| compound | space group | system | functional | remark | result |
|---|---|---|---|---|---|
| AlCuLaSi2 | I-4m2 | - | DFT-PBEsol | - | elastic stiffness coefficient c33 144.6 GPa; elastic stiffness coefficient c44 38.86 GPa; Drude plasma energy ħω_p averaged over directions 4.826 eV; Drude plasma frequency for light polarized in the basal plane 3.888 eV; bare c-axis plasma frequency ωp,c 6.295 eV; product of resistivity and electron mean free path, averaged over directions 13.65 10⁻¹⁶ Ω m² |
| Co2SiGe3 | Pn-3m | - | PET-OMAD-S (machine-learned potential) | - | G_VRH 56.80 GPa; E_VRH 151.6 GPa; maximum zone-centre phonon frequency ω_max of the modelled cell 298.5 cm⁻¹; CoSi2–CoGe2 mixing energy (Fm-3m endmembers as reference) 25.18 meV per atom; polycrystalline Poisson's ratio ν (Hill average) 0.334; vL (polycrystal) 5.614 km s⁻¹ |
| Au2ScLuO6 | P2/m | (100) plane strained biaxially by +4.5%, remaining dimensions unchanged | PET-MAD-S 1.6 (machine-learned potential) | without LO-TO splitting | highest Γ-point phonon frequency 685 cm⁻¹ |
| ZnSrAs | C2/m | - | DFT-r2SCAN | - | hole effective mass (harmonic mean over directions) 0.651 m_0 |
| C5Ge2Si3 | R3m | - | DFT-PBEsol | - | E_form 0.50 eV per atom |
| FrAuSe | Cmcm | - | DFT-r2SCAN | - | lowest optical phonon frequency at Γ (imaginary shown as negative) 18.99 cm⁻¹; mean clamped-ion dielectric constant 4.380; long-wavelength index of refraction (isotropic average) 2.093 |
| InB4PSb4 | I-4 | - | PET-MAD-S 1.6 (machine-learned potential) | - | E_form 0.29 eV per atom |
| VInSe2 | P-6m2 | strained +2.25% in shear between [0001] and [1-100] | OFR2 | - | electronic DOS in a window of about ±0.2 eV centered on the Fermi energy 0.546 states/eV per atom; average Fermi velocity 3.463 10⁵ m/s; strain energy per atom 0.429 meV per atom; tangential stress 0.280 GPa |